O vacancy with 2 added F atoms near the monoclinic HfO2(001)/amorphous SiO2 interface, 5.9 Å into the monoclinic HfO2 from interface 1 by r2SCAN (remark: one site in one model; its depth differs with its charge; not checked against measurements) -> passivation reaction energy (negative if exothermic) exchanging atoms with F2 molecules (Fermi level at mid-gap of monoclinic HfO2) -8.82 eV, passivation reaction energy (negative if exothermic) from 2 HF, releasing H2 (Fermi level at mid-gap of monoclinic HfO2) -3.19 eV
(V_O + 2F) defect near the interface of GeO2 with the Ge(001) substrate, 0.4 Å into the amorphous GeO2 from interface 1 by HISS (remark: one site in one model; not checked against measurements) -> passivation reaction energy (negative if exothermic) exchanging atoms with F2 molecules (Fermi level at mid-gap of Ge) -7.43 eV, passivation reaction energy (negative if exothermic) from 2 HF, releasing H2 (Fermi level at mid-gap of Ge) -1.35 eV